Computed values

Task: estimate the MS-B86bl result for dititanium carbide [P42/mnm].
Answer: density of states within about 0.2 eV of the Fermi energy 0.631 states/eV per atom

Q: What does DFT-PBEsol give for Rb6OTe2 [P-3m1]?
A: The mean atomic volume is 36 A^3/atom.

Q: What does DFT-PBEsol give for Rh2CdZn3 [Cmmm] (remark: without LO-TO splitting)?
A: The highest phonon wavenumber at q = 0 (without LO–TO splitting) is 220 cm-1.

Task: estimate the rVV10 result for Pb2ZnO2Br2 [C2/m].
Answer: direction-averaged hole mass m_h (harmonic mean) 0.962 m_0, VRH shear modulus G 18.81 GPa, isotropic Young's modulus in the Voigt–Reuss–Hill (VRH) scheme 49.29 GPa and Poisson's ratio from the Hill-averaged bulk and shear moduli 0.310

Q: What does r2SCAN-L give for V3W2 [I4/mmm]?
A: The mean atomic volume is 14 A^3/atom.

Task: estimate the r2SCAN+rVV10 result for Ti3Se3S2Te [P1].
Answer: formation enthalpy -1.3 eV atom⁻¹

Task: estimate the HSE06+D3(BJ) result for 3R-niobium(IV) sulfide [R3m] (+1% biaxial strain parallel to (0001), zero out-of-plane strain).
Answer: lowest zone-center optical phonon frequency (negative if imaginary) 232.8 cm-1

Q: What does r2SCAN+SOC give for D022 NbPd3 [I4/mmm]?
A: The density of states within about 0.2 eV of the Fermi energy is 0.453 states/eV per atom and the average electron speed at the Fermi level is 4.729 10⁵ m/s.